Calculated properties

Compound  Symmetry  Functional  DOS near EF (about ±0.4 eV) [states/eV per atom]
Ti6CN2  P42/mnm, tetragonal  mBEEF  0.518